DFT results

Calculations on the recoil ejection of SiHBr from the surface of HBr/Si(100) at a coverage of 5.1 HBr per nm² (starting from the clean p(2×2) buckled-dimer surface) (COM kick to SiHBr along the outward normal, E$_{recoil}$ = 10.37 eV, 2 Si-Si bonds to slab, group's Si at depth 2.12 Å from topmost atom, A$_{cell}$ = 1.18 nm², T = 0 K, one run) with r²SCAN molecular dynamics yield a magnetic moment within the SiHBr's atomic spheres (at 121.1 fs) of 0.09 μB and a magnetic moment within the SiHBr's atomic spheres (at 147.5 fs) of 0.00 μB.